Computed values

| crystal | case | functional | remark | initial-state In 1s binding-energy shift (relative to its element's mean in the defect-free film) [eV] | initial-state In 1s binding-energy shift (relative to the same atom without the defect) [eV] |
|---|---|---|---|---|---|
| glassy InGaZnO₄ | In atom (bonded to 5 O; 3.31 Å from the defect) at interstitial H (charge +1; as a hydroxyl; nearest metals Ga at 2.5 Å, In at 2.7 Å, In at 2.8 Å, Ga at 3.1 Å and In at 3.1 Å) | DFT-r2SCAN | not checked against measurements; a learned potential made the glass; without the cell's charged background, about 0.2 eV higher per unit of positive charge; with the core hole its sign may differ | -0.13 | 0.10 |